Computed values

DFT-PBEsol predicts that cadmium selenate (space group Pmn21) has a formation energy of -0.9 eV/atom. In the lab, CdSeO4 (phase not stated) shows a formation enthalpy of -633 kJ/mol (single crystal, 298 K).
TM predicts that Au5InAl4 (space group P4/mmm) has a volume of 17 Å³/atom.
PET-MAD-S 1.6 (machine-learned potential) gives TiZr3Nb2N6 (space group P-6m2) a volume of 11 Å³/atom.
SevenNet-l3i5 (machine-learned potential) gives SrCaTi2N4 (space group P4mm) a lowest optical phonon at the zone centre (negative if imaginary) of 104.6 cm⁻¹.
DFT-PBEsol gives Na6OTe2 (space group Fm-3m) (remark: doubtful) a mean electronic relative permittivity of 6.368 and a long-wavelength refractive index (mean over directions) of 2.523.
PBEsol+DMFT gives MnCuZn6 (space group P4/mmm) ((001) plane strained biaxially by -2%) a largest lasting moment of a d shell in the paramagnet of 2.795 μB and a largest instantaneous moment of a d shell of 3.051 μB.
DFT-PBEsol gives VFe3 (space group Pm-3m) (remark: doubtful) a formation energy of -0.1 eV/atom.
DFT-PBEsol gives LaZnInGa2 (space group Imm2) (remark: without LO-TO splitting) a highest zone-center phonon of 246 cm-1.
DFT-PBEsol predicts that Y2PdAg (space group P4/mmm) ((110) plane strained biaxially by -2%) (remark: doubtful) has a density of states within about 0.2 eV of the Fermi level of 0.778 states/eV per atom and a mean Fermi velocity of 4.673 10⁵ m/s.
DFT-PBEsol predicts that In4Ga2P3As3 (space group P3m1) (under 4 GPa) has a calculated band gap of 0.2 eV.
HSE12 gives TaMoZn4 (space group F-43m) (at the lattice parameters of ZrMoZn4) a calculated band gap of 0.0 eV.
hybrid DFT (HSE06) predicts that Ca2YGa3 (space group P4/mmm) (remark: doubtful: it includes the strain energy of another functional's geometry) has a formation energy of -0.5 eV/atom.
DFT (r2SCAN) predicts that BaCdGa2Al (space group I-4m2) (remark: without LO-TO splitting) has a highest zone-center phonon of 229 cm-1.
DFT (LDA) predicts that ZrGaInAl (space group Pmmm) has a calculated band gap of 0.0 eV.
DFT-PBEsol gives Ti6PtSn2 (space group P-62m) a lowest optical phonon at the zone centre (negative if imaginary) of 93.98 cm⁻¹.
hybrid DFT (HSE06) predicts that V2Pt3 (space group I4/mmm) has an elastic constant C33 of 442.0 GPa, an elastic constant C44 of 130.0 GPa, a Poisson's ratio (Hill average) of 0.292, a longitudinal speed of sound in a polycrystal of 5.241 km/s, a transverse speed of sound in a polycrystal of 2.841 km/s and an elastic Debye temperature of 390.9 K.
hybrid DFT (HSE06) predicts that AgY2AsTe2 (space group I-4m2) (on the lattice of AgIn2AsTe2) has a calculated band gap of 1.1 eV.
PBEsol+DMFT predicts that Ta2CoIr3 (space group R-3m) has a calculated band gap of 0.0 eV.
r2SCAN+D3(BJ)-ATM predicts that calcium indate (space group Fd-3m) (remark: doubtful: it includes the strain energy of another functional's geometry) has a formation energy of -2.3 eV/atom.
DFT-PBEsol gives BaYAgS2Te (space group Cmcm) (remark: doubtful) a hole mass (harmonic mean over directions) of 0.411 m_e.
HISS gives BaPd3Au2 (space group P6/mmm) a calculated band gap of 0.0 eV.
hybrid DFT (HSE06) predicts that Ag2HgGeSe2Te2 (space group Fmm2) (+1.5% strain applied along the [100] axis) has a calculated smallest direct gap of 0.403 eV, an energy relative to the unstrained cell of 0.779 meV/atom and a uniaxial stress, positive in tension of 0.586 GPa.
DFT-PBEsol gives Ba3Mg2As4 (space group C2/m) (under 4.5 GPa) (remark: without LO-TO splitting) a highest zone-center phonon of 294 cm-1.
MACE-MPA-0 (machine-learned potential) predicts that Hf2WPt (space group Fm-3m) (remark: without LO-TO splitting) has a highest zone-center phonon of 152 cm-1.
rev-vdW-DF2 gives CsRb2InI6 (space group R3) a volume of 51 Å³/atom.
DFT (r2SCAN) predicts that Sc4Hf2AlInC2 (space group I4/mmm) has a density of 6.421 g/cm³, a mean distance to the nearest neighbour of 2.434 Å, a lattice constant a of 6.357 Å, a lattice constant c of 8.994 Å, a mean distance from In to its 12 nearest neighbours of 3.179 Å and a mean distance from Al to its 12 nearest neighbours of 3.179 Å.
DFT-PBEsol predicts that ScNb2Al4 (space group I4/mmm) has a volume of 18 Å³/atom.
MACE-MPA-0 (machine-learned potential) gives Ti2VMoN2 (space group Imm2) a shear modulus (Hill average) of 78.97 GPa, a Young's modulus (Hill average) of 209.4 GPa, a Poisson's ratio (Hill average) of 0.326, a longitudinal speed of sound in a polycrystal of 6.954 km/s, a transverse speed of sound in a polycrystal of 3.535 km/s and an elastic Debye temperature of 517.3 K.
PET-OMat-S (machine-learned potential) gives MgCdSSe (space group P63mc) (remark: without LO-TO splitting) a highest zone-center phonon of 328 cm-1.
DFT-PBEsol predicts that ZrCu2Ga (space group Fm-3m) (-2.25% strain along the [111] axis, no transverse cell relaxation) has a lowest optical phonon at the zone centre (negative if imaginary) of 143.8 cm⁻¹.
DFT (r2SCAN) gives ZnPt5P (space group P4/mmm) a density of 16.96 g/cm³, a mean distance to the nearest neighbour of 2.519 Å, a lattice constant a of 3.888 Å, a lattice constant c of 6.945 Å and a mean distance from the Zn site to its 12 nearest neighbours of 2.785 Å.
HSE06+D3(BJ) predicts that W2S3Te (space group P1) has a volume of 18 Å³/atom.